Simulation summary

r2SCAN+rVV10 gives monoclinic guanidinium tribromocadmate (CdCN3H6Br3) in No. 15 a modulus of rigidity of 5.5 GPa, an E of 14.7 GPa, a Poisson's ratio of 0.35, a theoretical density of 3.28 g/cm³, a hydrostatic bulk modulus of 14.7 GPa and an A^U of 2.9. r2SCAN meta-GGA predicts that TmAu in Cmcm has a modulus of rigidity of 16.5 GPa, an E of 46.8 GPa, a Poisson's ratio of 0.42, a theoretical density of 13.5 g/cm³, a hydrostatic bulk modulus of 96.3 GPa and an A^U of 34.